DFT results

Formula & Method & Specific interfacial energy [J/m^2] \\
\hline
MgRh–diamond(001) interface & r²SCAN & 4.18 \\
Lu3Si5–diamond(001) interface & r²SCAN & 3.44 \\
In–AlGaN2(10-10) interface & r²SCAN & 1.46 \\
TiB2–Ga2AsP(001) interface & r²SCAN & 1.98 \\
NbS on β-Ga2O3(010) & r²SCAN & 0.70 \\
NiGa–SiGe(110) interface & r²SCAN & 0.62 \\
Hf2Ga–CdTe(001) interface & r²SCAN & 0.16 \\
Ti3Pt5–H-terminated diamond(110) interface & r²SCAN & 1.02 \\
Ti5Sn3–InGaP2(001) interface & r²SCAN & -0.66 \\
Nb–Si(001) interface & r²SCAN & -0.59 \\
Pt2Ga3 on AlGaN2(000-1) & r²SCAN & 1.89 \\
PdSb2 on c-BN(110) & r²SCAN & 3.66 \\
RhSn–Si(001) interface & r²SCAN & 0.40 \\
Pd5In3 on 4H-SiC(0001) & r²SCAN & 1.29 \\
ReB2–GaAs(110) interface & r²SCAN & 2.68 \\
ScRh on 3C-SiC(001) & r²SCAN & 1.23 \\